We ran HSE06 on the complex formed by C on the O site and Ta on the Hf site in ordered Hf₀.₅Zr₀.₅O₂ in Pc (polar orthorhombic phase, Hf and Zr in alternate (001) planes, charge 0, spin 1/2, on the O site with 2 Hf and 1 Zr at a mean 2.11 Å, about C1 symmetry, nucleus: O with 1 Hf at 2.13 Å, 2 Zr at 2.15 to 2.28 Å and 1 Ta at 2.21 Å, 2.73 Å from the atom with the most spin) (remark: this charge is never the stable one) and found that its isotropic part of the ¹⁷O hyperfine tensor is -22.7 MHz, its axial component of the ¹⁷O hyperfine tensor, (A∥ − A_iso)/2 is -6.31 MHz, its e²qQ/h for ¹⁷O is -2.22 MHz, its asymmetry parameter of the electric-field-gradient (EFG) tensor is 0.23, its atomic spin population (Voronoi partitioning) is 0.044 electrons and its atomic s spin population ρ_s (PAW sphere) is 0.003 electrons.